Computed values

tetragonal AgCu2SbS4 (I-42m, tetragonal)
functional: HSE
calculated min. direct gap: 0.740 eV

β-silver bismuth diselenide, at 1.5 gigapascals
functional: HSE
calculated min. direct gap: 1.491 eV
median optical transition energy: 3.204 eV

tetragonal RbLiHgTe2 (rubidium lithium mercury telluride) (I-4m2, tetragonal), constrained to the CsLiHgTe2 lattice
functional: GGA-PBEsol
calculated min. direct gap: 0.651 eV

SrLaAgSe3 (C2/m), -1.5% biaxial strain in the (010) plane
functional: HSEsol
calculated min. direct gap: 1.703 eV

orthorhombic MgHg2Zn3Se6 (magnesium mercury zinc selenide) (Pmm2, orthorhombic)
functional: vdW-DF-cx
calculated min. direct gap: 0.624 eV

Mg2GaAl3O8 (R3m), +2.4% biaxial strain in the (10-10) plane, other dimensions held
functional: HSE
calculated min. direct gap: 4.925 eV
hole effective mass mh* harmonically averaged over directions: 1.521 m_e
strain energy: 15.00 meV atom⁻¹
direction-averaged in-plane stress σip (positive for tension): 10.24 GPa

AgCNSe (Pnnm)
functional: HSE12
calculated min. direct gap: 3.471 eV

Bi2Sb2STe5 (P2/m), +1.5% biaxial strain in the (001) plane
functional: HSE06+D3
calculated min. direct gap: 0.373 eV
strain energy: 3.269 meV atom⁻¹
direction-averaged in-plane stress σip (positive for tension): 1.102 GPa